Q: What does DFT (r2SCAN) give for CuAl2 on AlAs(001)?
A: The interface energy is 0.99 J/m².

Task: estimate the HSE06+SOC result for the Hg$_x$Cd$_{1-x}$S (x = 0.625)/MgSe heterojunction, (001) orientation, at the in-plane lattice constant of Hg$_{0.625}$Cd$_{0.375}$S.
Answer: electron barrier from the first layer into the second 1.950 eV, hole barrier from the first layer into the second 0.653 eV, calculated first layer's gap 0.927 eV and calculated second layer's gap 3.530 eV

Q: What does DFT (r2SCAN) give for the Si(111)/PdSi interface, with interfacial Al?
A: The interface energy is 0.61 J/m².

Q: What does HSE06+SOC give for the In$_{0.0625}$Al$_{0.125}$Ga$_{0.8125}$N/In$_{0.125}$Al$_{0.5625}$Ga$_{0.3125}$N heterojunction, (0001) orientation, at the in-plane lattice constant of GaN (remark: this method failed a lab check: barrier for holes)?
A: The hole barrier from the first layer into the second is 0.315 eV.

Q: What does r2SCAN+rVV10 with HSE06 band edges give for a NdGaO$_3$(100) (Pnma)/Xe(110) (Fm-3m) stack (remark: 4f levels left out)?
A: The valence offset (film less substrate) is 0.86 eV and the conduction offset (film less substrate) is -0.43 eV.

Q: What does r2SCAN+rVV10 give for GeTe(11-20) (R3m) with a Ga(111) (Cmce) overlayer?
A: The shortest distance across is 2.68 Å and the interface dipole is -0.19 eV.

Q: What does HSE06+SOC give for the Si$_{1-x}$Ge$_x$ (x = 0.625)/Ge$_{1-x}$Sn$_x$ (x = 0.0625) heterojunction, (110) orientation, at the in-plane lattice constant of Si$_{0.375}$Ge$_{0.625}$?
A: The electron barrier from the first layer into the second is -0.107 eV, the hole barrier from the first layer into the second is -0.527 eV, the calculated first layer's gap is 0.958 eV and the calculated second layer's gap is 0.325 eV.

Task: estimate the HSE06+SOC result for CdTe/MgTe on CdTe(110).
Answer: electron barrier from the first layer into the second 0.954 eV, hole barrier from the first layer into the second 0.671 eV, calculated first layer's gap 1.266 eV and calculated second layer's gap 2.891 eV